First-principles data

PBEsol + Landauer transport predicts that the Si-doped Σ11(332)[1-10] symmetric tilt grain boundary in bcc Mo (sitting substitutionally on Mo positions, solute excess counted as 1.07 solute atoms per nm²) (remark: the same calculation in r2SCAN missed its lab check on pure metals' clean boundaries; may not be converged) has a segregation-induced change in GB specific resistance of -0.072 fΩ m², a resistance-area product of 0.813 fΩ m², an electron reflection coefficient R (mean) of 50.4 % and a Landauer conductance per unit area of 0.6192 ×10¹⁵ S/m².
r2SCAN + Landauer transport predicts that Al at the coherent twin boundary of a Σ3 (111)[1-10] symmetric tilt bicrystal of fcc Cu (sitting substitutionally on Cu positions, solute excess counted as 6.02 solute atoms per nm²) (remark: this method missed its lab check on pure metals' clean boundaries; the solute hardly binds there; the solute's site lies off the boundary plane; may not be converged) has a segregation-induced change in GB specific resistance of 0.0672 fΩ m², a resistance-area product of 0.0923 fΩ m², an electron reflection coefficient R (mean) of 9.34 % and a Landauer conductance per unit area of 1.012 ×10¹⁵ S/m².
PBEsol + Landauer transport gives Ag at the (10-11)[1-210] symmetric tilt grain boundary in hcp Ru (substituting for Ru, 7.6 solute atoms per nm²) (remark: the same calculation in r2SCAN missed its lab check on pure metals' clean boundaries; may not be converged) a segregation-induced change in GB specific resistance of 0.383 fΩ m², a resistance-area product of 0.666 fΩ m², an electron reflection coefficient R (mean) of 51.9 % and a Landauer conductance per unit area of 0.7787 ×10¹⁵ S/m².